DFT results

* trirutile O6Ta2Zn: DFT-r2SCAN formation enthalpy -2.8 eV/atom
* Ge4Mo2Si2W (Fmm2): DFT-r2SCAN formation enthalpy -0.1 eV/atom
* As2BiLu4Sb (P2/m): DFT-HSE06 (remark: doubtful: it includes the strain energy of another functional's geometry) formation enthalpy -1.4 eV/atom
* Au2Ca2Ga2Mg3Zn (C2): PET-MAD-S 1.6 (machine-learned potential) formation enthalpy -0.5 eV/atom
* C2NbV2 (R-3m): SevenNet-0 (machine-learned potential) formation enthalpy -0.5 eV/atom
* C3Lu2N6 (R32): DFT (LDA) (remark: doubtful: it includes the strain energy of another functional's geometry) formation enthalpy -0.9 eV/atom
* Co5Ru2 (R-3m): AM05 (remark: doubtful: it includes the strain energy of another functional's geometry) formation enthalpy 0.2 eV/atom
* Ti3W4 (Fmm2): DFT-PBEsol formation enthalpy 0.0 eV/atom
* AlAu8 (I4/mmm): DFT (LDA) (remark: doubtful: it includes the strain energy of another functional's geometry) formation enthalpy -0.1 eV/atom
* P2Se3 (P2_1/c): PET-OMat-S+D3(BJ) (machine-learned potential) (remark: doubtful: it relaxed to a cell whose proportions differ from the given one's by over 8%) formation enthalpy 0.0 eV/atom
* K2CuNbSe4 (Fddd): PET-MAD-S 1.6 (machine-learned potential) formation enthalpy -1.1 eV/atom
* AsCs2Mg2P5Zn6 (Fmm2): DFT-HSE06 (remark: doubtful: it includes the strain energy of another functional's geometry) formation enthalpy -0.5 eV/atom